First-principles data

At the r²SCAN level, Y3Rh in Cmcm shows a mean Bader atomic volume of yttrium of 24.1 Å^3 and a mean Bader atomic volume of rhodium of 37.2 Å^3.

At the r²SCAN level, Ca2Rh2Ge in C2/c shows a V/N of 20.5 Å³/atom.